DFT results

[r2SCAN+rVV10] TlSbO3 (space group P6_322, hexagonal): shear modulus = 26 GPa, modulus of elasticity = 65 GPa